Simulation summary

When an O atom (neighbours Ga at 1.87 Å (which has 4 O), Ga at 2.04 Å (5 O), Zn at 2.24 Å (5 O), In at 2.25 Å (6 O), Zn at 2.48 Å (3 O); 3.72 Å from the defect) at an O vacancy (charge 0; the missing O was bonded to 1 In and 2 Zn; nearest metals Zn at 1.4 Å, In at 1.7 Å, Zn at 1.8 Å, In at 3.2 Å and Zn at 3.5 Å) in amorphous InGaZnO4 generated with a cooling rate of 270 K/ps is calculated with r²SCAN ΔSCF (remark: not checked against measurements; a learned potential made the glass; the structure isn't a minimum in HSE06), the O 1s BE shift vs. mean O BE of the defect-free film is 0.38 eV.